Q: What does r2SCAN give for La5ZnPb3 in P63/mcm (+1.6% biaxial strain in the (0001) plane)?
A: The volume is 33.0 Å³ per atom.

Task: estimate the r2SCAN result for Sc3Se2S in Immm.
Answer: lattice constant a 3.811 Å, lattice constant b 5.351 Å, lattice constant c 11.54 Å, density 4.585 g/cm³ and mean distance to the nearest neighbour 2.613 Å

Q: What does EAM (force field) give for AuAg in P21/m?
A: The shear modulus (Hill average) is 33.38 GPa, the Young's modulus (Hill average) is 92.37 GPa, the Poisson's ratio (Hill average) is 0.384, the longitudinal speed of sound in a polycrystal is 3.430 km/s, the transverse speed of sound in a polycrystal is 1.491 km/s and the elastic Debye temperature is 195.5 K.

Q: What does WC give for MgTiH6 in R-3 (remark: without LO-TO splitting)?
A: The highest zone-center phonon frequency is 1666 cm⁻¹.

Task: estimate the LDA result for TaMoN2 in P-6m2.
Answer: density of states within about 0.2 eV of the Fermi level 0.458 states/eV per atom and mean Fermi velocity 4.788 10⁵ m/s

Task: estimate the PBEsol result for delta-VPO5 (+1% uniaxial strain along [001]).
Answer: mean electron effective mass 2.52 electron masses

Q: What does r²SCAN+rVV10 give for B4NP2Sb in P3m1?
A: The density of states within about 0.2 eV of the Fermi level is 0.109 states/eV per atom.

Task: estimate the r2SCAN result for Fe6Ga2N in P4/mmm (+2.4% biaxial strain in the (001) plane, other dimensions held) (remark: doubtful).
Answer: energy relative to the unstrained cell 15.75 meV/atom and mean in-plane stress, positive in tension 8.233 GPa